Simulation summary

We ran MACE-MPA-0 (machine-learned potential) on Cu2ZnSiSeSTe2 in Cm and found that its softest optical mode frequency at q = 0 (negative if unstable) is 57.84 cm-1.
We ran AM05 on InGeSb2 in R-3m (on the lattice of InSnSb2) and found that its softest optical mode frequency at q = 0 (negative if unstable) is 60.90 cm-1.